formula	space group	case	method	calculated minimum vertical band gap [eV]	expt.
PtSnS	P213	(001) surface, 6.1 Å film	DFT (PBEsol)	0.883	-
kawazulite (Bi2Te2Se)	-	free-standing 2D crystal, 1 layer	DFT (r2SCAN)	1.474	bulk Bi2Te2Se (R-3m): band gap 0.29 eV (maximum of Bi2Te3-Bi2Se3 alloy series, near this composition)
AlNbO4	Cmmm	(010) surface, 9.7 Å film	hybrid DFT (HSE06)	2.894	-
(001)-oriented α-MgH2 surface	-	6.0 Å film	HSE06@PBE	5.138	-